Calculated properties

a-InGaZnO4 (cooling rate 270 K/ps), O atom (bonded to 2 In, 1 Ga and 1 Zn; 3.01 Å from the defect) at an O vacancy (charge 0; the missing O was bonded to 1 In, 1 Ga and 2 Zn; nearest metals In at 1.6 Å, Zn at 1.8 Å, Ga at 2.3 Å, Zn at 2.8 Å and Ga at 3.4 Å); r2SCAN meta-GGA (remark: such values missed their lab check; a learned potential made the glass); electric quadrupole coupling constant C_Q of the O-17 nucleus 2.78 MHz; asymmetry parameter η of the electric field gradient tensor 0.66
methylated amorphous SiO2 with 2.8 Si-CH3/nm² and 1.4 OH/nm² (model of SiOCH), reaction [C5H15N2Si]* + Ru(tmm)(CO)3 → [C5H15N2Si]Ru(tmm)(CO)2* + CO (Ru(tmm)(CO)3 = tricarbonyl(trimethylenemethane)ruthenium) at a full inhibitor layer of tris(dimethylamino)(methyl)silane (bound by SiMe(NMe2)3 + H* → SiC5H15N2* + C2H7N; 0.7 per nm²), A = 1.45 nm² per cell; HSE06-D3(BJ)//r2SCAN+rVV10 (remark: not checked against measurements; an unconfirmed saddle; one patch of a glass that a learned potential made; the slab may have a lower form); transition-state energy referenced to the reactants at infinite separation 1.51 eV; activation barrier from the adsorbed state 2.14 eV